Task: estimate the HSE result for Cd4Zn4Se7Te in Pmm2.
Answer: calculated E$_{gap}$ 1.7 eV

Q: What does r²SCAN+D3(BJ) give for C6H10S2 in P21/c (+1.5% biaxial strain in the (001) plane)?
A: The m$_h$* (harmonic average over directions) is 1.594 mₑ.

Q: What does GGA-PBEsol give for ordered Sr$_{0.5}$Ca$_{0.5}$As$_2$ in C2/m, monoclinic (remark: without LO-TO splitting)?
A: The highest optical phonon frequency at Γ is 198 cm⁻¹.

Q: What does r²SCAN give for LaSH in P-6m2, hexagonal (at 6 GPa)?
A: The calculated E$_{gap}$ is 2.4 eV.

Task: estimate the GGA-PBEsol result for FeMn$_6$Pd in Pmm2, orthorhombic.
Answer: magnetic moment 0.0 μ_B/atom

Q: What does SCAN give for Sc$_2$Se in P6$_3$mc, hexagonal (on the lattice of Sc2S)?
A: The calculated E$_{gap}$ is 0.0 eV.

Task: estimate the r²SCAN result for LaCo2B2 in I4/mmm.
Answer: cell volume per atom 13 Å3/atom

Q: What does MS2 give for Mg2BiSbO6 in R-3?
A: The onset of the high-absorption region (α ≥ 10/μm) is 3.357 eV, the 589 nm reflectivity is 15.15 %, the index of refraction at 589 nm is 2.275, the extinction coefficient at 589 nm is 0.000, the index of refraction at 193 nm is 1.781 and the extinction coefficient at 193 nm is 1.232.